## Al<sub>7</sub>Au (Fm-3m), neutral carbon at an interstitial site (C<sub>i</sub>), supercell of 64 atoms, under gold-rich conditions
DFT-PBEsol results
remark: doubtful
defect formation energy: 1.1 eV

## AgAlSTe (Cc)
WC results
remark: doubtful: it includes the strain energy of another functional's geometry
energy of formation: -0.5 eV per atom

## CdS<sub>2</sub>Zn (I-42d)
PET-OMAD-S (machine-learned potential) results
energy of formation: -0.7 eV per atom

## GaIn<sub>2</sub>N<sub>6</sub>Sc<sub>3</sub> (P-3m1), oxygen substituting for nitrogen (ON) (next to 3 Ga and 3 In), 1 in every 18 substituted
SevenNet-l3i5+D3(BJ) (machine-learned potential) results
substitution energy: -2.8 eV

## Ir<sub>4</sub>Li<sub>3</sub>NaSn<sub>4</sub>Ti<sub>4</sub> (P-43m)
DFT (LDA) results
mean electron mass: 0.79 electron masses

## Ti2NbPd (P4/mmm), (110) surface, 6.7 Å film
DFT-HSE06 results
work function: 4.1 eV

## AsMo<sub>2</sub>S<sub>2</sub> (P2<sub>1</sub>/m), (010) slab, t<sub>film</sub> = 9.5 Å
r2SCAN+SOC results
remark: doubtful: it includes the strain energy of another functional's geometry
surface energy: 1.2 J/m²

## HfP<sub>6</sub>Zr<sub>5</sub> (C2/m), tungsten substituting for zirconium (WZr) (site 3 of 3), 1 in every 15 substituted
PET-OMat-S (machine-learned potential) results
substitution energy: 3.5 eV

## Co<sub>4</sub>Ge<sub>6</sub>Hf (I-42m), (001) slab, t<sub>film</sub> = 12.8 Å
WC results
remark: doubtful: it includes the strain energy of another functional's geometry
surface energy: 1.5 J/m²

## ordered YOBr$_{0.5}$I$_{0.5}$ (P4mm, #99)
HSE06+D3(BJ) results
calculated widest gap near the Fermi level: 4.541 eV
calculated gap between filled and empty levels: 4.541 eV

## ZrS<sub>3</sub> (zirconium trisulfide) (P2<sub>1</sub>/m), iodine substituting for sulfur (IS) (site 2 of 3), 1 in every 24 substituted
rev-vdW-DF2 results
substitution energy: 0.7 eV

## Bi<sub>2</sub>GaSb<sub>3</sub>Te<sub>9</sub> (Cm), nanosheet, number of layers: 2
r2SCAN+D3(BJ) results
mean distance to the nearest neighbour: 2.943 Å
height between the outermost atoms: 17.89 Å
mean spacing of the layers: 10.38 Å

## Pd4Cu5 (I4/mmm)
DFT (LDA) results
density of states within about 0.2 eV of the Fermi level: 0.558 states/eV per atom

## NbW<sub>3</sub> (Fm-3m), (110) slab, t<sub>film</sub> = 6.7 Å
HSE12s+SOC results
density of states within about 0.2 eV of the Fermi level: 0.728 states/eV per atom

## Pd<sub>2</sub>S<sub>4</sub>Sr (P2<sub>1</sub>/m), neutral sulfur on the palladium site (SPd) (site 1 of 2), relative to the pure elements, supercell of 28 atoms
DFT-HSE06 results
remark: doubtful: it includes the strain energy of another functional's geometry
defect formation energy: 2.7 eV

## Ag<sub>2</sub>MoPd<sub>9</sub> (P4/mmm), indium substituting for silver (InAg), 1 in every 4 substituted
OFR2 results
substitution energy: -1.8 eV